{"compound": "Al2NiSc", "space_group": "P4/mmm, #123", "method": "WC", "remark": "doubtful: it includes the strain energy of another functional's geometry", "mixing energy relative to ScAl and NiAl in the Pm-3m structure [meV/atom]": 129.1}
{"compound": "Al4Ni3Sc", "space_group": "Im-3m, #229", "method": "WC", "remark": "doubtful: it includes the strain energy of another functional's geometry", "mixing energy relative to ScAl and NiAl in the Pm-3m structure [meV/atom]": 305.9}